DFT results

compound & method & remark & calculated band gap excluding tail states [eV] \\
\hline
melt-quenched amorphous antimony-tellurium-sulfur (24 at.% Sb, 53.2 at.% Te and 22.8 at.% S) & hybrid DFT (HSE06) & a learned potential made the glass & 1.31 \\
melt-quenched amorphous silicon-arsenic-selenium-sulfur (7 at.% Si, 20 at.% As, 58.4 at.% Se and 14.6 at.% S) & hybrid DFT (HSE06) & a learned potential made the glass & 2.35 \\
melt-quenched amorphous germanium-antimony-selenium (14 at.% Ge, 25 at.% Sb and 61 at.% Se) & hybrid DFT (HSE06) & a learned potential made the glass & 2.13 \\
melt-quenched amorphous germanium-arsenic-selenium (27 at.% Ge, 33 at.% As and 40 at.% Se) & hybrid DFT (HSE06) & a learned potential made the glass & 1.88 \\
melt-quenched amorphous germanium-silicon-antimony-tellurium (24 at.% Ge, 6 at.% Si, 22 at.% Sb and 48 at.% Te) & hybrid DFT (HSE06) & a learned potential made the glass & 1.30 \\
amorphous Ge26Si10S64 & hybrid DFT (HSE06) & a learned potential made the glass & 2.91 \\
melt-quenched amorphous arsenic-antimony-tellurium-selenium (41 at.% As, 18 at.% Sb, 27.5 at.% Te and 13.5 at.% Se) & hybrid DFT (HSE06) & a learned potential made the glass & 1.41 \\
melt-quenched amorphous arsenic-selenium-sulfur (26 at.% As, 55.5 at.% Se and 18.5 at.% S) & hybrid DFT (HSE06) & a learned potential made the glass & 2.25 \\
amorphous Ge35Te42.9Se22.1 & r2SCAN+D3 & a learned potential made the glass & 1.06 \\
melt-quenched amorphous germanium-silicon-sulfur (24 at.% Ge, 13 at.% Si and 63 at.% S) & hybrid DFT (HSE06) & a learned potential made the glass & 3.10 \\
melt-quenched amorphous silicon-antimony-tellurium-sulfur (11 at.% Si, 21 at.% Sb, 29.2 at.% Te and 38.8 at.% S) & hybrid DFT (HSE06) & a learned potential made the glass & 1.90 \\
amorphous Ge32Se42.2Te25.8 & hybrid DFT (HSE06) & a learned potential made the glass & 1.66 \\